A sheet of Li2PtBr6 [P-31m] (2 layers) was studied in HSE06+D3, where its EA equals 4.8 eV.

A (110) slab of ordered SrMg0.5Zn0.5 (~8 Å thick, outermost Mg replaced by Tl) was studied in DFT-PBEsol (remark: doubtful), where its DOS within ~0.2 eV of E_F equals 1.053 states/eV per atom.

Neutral Pt_Al (site 3 of 3) in Al5Ni3Pt2 [P4/mmm, #123] (40-atom supercell, referenced to the pure elements) was studied in PET-OMat-S (machine-learned potential), where its formation energy equals 0.4 eV.

Fr2Te3 [Cc, #9] was studied in DFT-HSE06, where its calculated width of the largest electronic gap close to E_F equals 1.058 eV and its calculated HOMO-LUMO energy gap ΔE_HL equals 1.058 eV.

Within DFT-r2SCAN, Au_Mg (site 1 of 3) in Mg2O3Zn [Cmmm, #65] (1/16 substitution) is found to have a net magnetic moment of the simulation cell (spin only) of 1 Bohr magnetons and a maximum local spin moment of 0.525 Bohr magnetons.

Within PET-OMat-S (machine-learned potential), ordered FeAsSb0.25P0.75 [Cm, #8] is found to have a bulk modulus K of 144 GPa.

Within DFT-r2SCAN, the (110) surface of ZrNbRu2 [Fm-3m] (9.0 Å film) is found to have a WF of 4.3 eV.

Within DFT-PBEsol, a (10-10)-oriented AlTi2 surface [P6_3/mmc, #194] (3.9 Å thick film) is found to have a calculated E_g of 0.0 eV.